| formula | space group | case | method | remark | result |
|---|---|---|---|---|---|
| bixbyite In2O3 | - | O vacancy, charge-neutral | r2SCAN + T-matrix and Boltzmann transport | this method missed its lab check; a lower structure may have been missed; this charge state may not be the stable one | defect concentration n_d that lowers κ_L by 10% at room temperature 1.8e+19 per cm³; defect concentration n_d that lowers κ_L by 50% at room temperature 5e+20 per cm³ |
| 4H-SiC | P63mc | Li on C's site, 4H polytype, quasi-cubic (k) C site, charge -1, Li relaxed off the site, like an interstitial beside a vacancy, no free-carrier scattering, averaged over directions | r2SCAN + T-matrix and Boltzmann transport | this method missed its lab check on dopants that give free carriers; the defect's scattering is probably a little low | defect concentration n_d that lowers κ_L by 10% at room temperature 4.9e+18 per cm³; defect concentration n_d that lowers κ_L by 50% at room temperature 8.2e+19 per cm³ |
| Ge-I | - | substitutional P atom, defect charge +1, carrier-phonon scattering not included | PBEsol (partly with r2SCAN force constants) + T-matrix and Boltzmann transport | the same calculation in r2SCAN missed its lab check on dopants that give free carriers; the host's gap nearly or wholly closes in this functional | defect concentration n_d that lowers κ_L by 10% at room temperature 8.8e+19 per cm³ |
| alpha-Al2O3 | #167 | Al-site Bi, defect charge q = 0, orientation-averaged | r2SCAN + T-matrix and Boltzmann transport | this method missed its lab check; may not be converged in the phonon mesh | defect concentration n_d that lowers κ_L by 10% at room temperature 1.1e+19 per cm³; defect concentration n_d that lowers κ_L by 50% at room temperature 1.9e+20 per cm³ |
| zinc-blende BP | - | B-site In, charge-neutral | r2SCAN + T-matrix and Boltzmann transport | this method missed its lab check | defect concentration n_d that lowers κ_L by 10% at room temperature 1.1e+18 per cm³; defect concentration n_d that lowers κ_L by 50% at room temperature 2.7e+19 per cm³ |
| 3C-GaP | - | F at an interstitial site, defect charge -1, carrier-phonon scattering not included | r2SCAN + T-matrix and Boltzmann transport | this method missed its lab check on dopants that give free carriers; the defect's scattering is probably a little low | defect concentration n_d that lowers κ_L by 10% at room temperature 3.4e+18 per cm³; defect concentration n_d that lowers κ_L by 50% at room temperature 7.4e+19 per cm³ |
| 2H-AlN | - | Al-site Ti, direction-averaged, defect charge +1, carrier-phonon scattering not included | PBEsol (partly with r2SCAN force constants) + T-matrix and Boltzmann transport | the same calculation in r2SCAN missed its lab check on dopants that give free carriers; the defect's scattering is probably a little low | defect concentration n_d that lowers κ_L by 10% at room temperature 1.8e+19 per cm³; defect concentration n_d that lowers κ_L by 50% at room temperature 2.6e+20 per cm³ |
| β-Ga2O3 | #12 | Ga-site Ca, octahedral Ga site, -1 charge state, free-carrier scattering neglected, directionally averaged | r2SCAN + T-matrix and Boltzmann transport | this method missed its lab check on dopants that give free carriers; the defect's scattering is probably a little low | defect concentration n_d that lowers κ_L by 10% at room temperature 8.5e+19 per cm³ |
| zinc-blende AlP | F-43m | Si on P's site, charge -1, no free-carrier scattering | r2SCAN + T-matrix and Boltzmann transport | this method missed its lab check on dopants that give free carriers; the defect's scattering is probably a little low; the change in the bonds probably reaches beyond the atoms calculated | defect concentration n_d that lowers κ_L by 10% at room temperature 6.2e+19 per cm³ |
| cubic AlSb | - | Ni at an interstitial site, charge-neutral | PBEsol (partly with r2SCAN force constants) + T-matrix and Boltzmann transport | the same calculation in r2SCAN missed its lab check | defect concentration n_d that lowers κ_L by 10% at room temperature 9.7e+18 per cm³; defect concentration n_d that lowers κ_L by 50% at room temperature 1.4e+20 per cm³ |
| ZnInGaO4 | R3m | Mg on Ga's site, ordered model, charge -1, no free-carrier scattering, averaged over directions | r2SCAN + T-matrix and Boltzmann transport | this method missed its lab check on dopants that give free carriers; the defect's scattering is probably a little low; the real, disordered material conducts heat much less well | defect concentration n_d that lowers κ_L by 10% at room temperature 2.9e+20 per cm³ |
| MgO | #225 | Mg-site Ni, charge q = 0, 2S = 2 | r2SCAN + T-matrix and Boltzmann transport | this method missed its lab check; leaves out scattering by the defect's spin or reorientation | defect concentration n_d that lowers κ_L by 10% at room temperature 5.8e+19 per cm³ |